Computed values

We ran r2SCAN+rVV10 on the reaction [C2H3O2]* + HfCl4 → Cl* + [C2H3O2]HfCl3 at a full inhibitor layer of acetic acid (bound by AcOH + OH* → C2H3O2* + H2O; 3.4 per nm²), less one molecule per cell, on amorphous SiO2 surface bearing 4.1 OH groups per nm² (supercell area of 1.45 nm²) (remark: not checked against measurements; one patch of a glass that a learned potential made; the slab has a lower form) and found that its transition-state energy relative to the separated reactants is 0.18 eV, its surface reaction barrier starting from the adsorbed state is 1.45 eV, its final-state energy with products adsorbed, relative to reactants at infinite separation is -0.86 eV and its energy of the separated products relative to the separated reactants is 0.06 eV.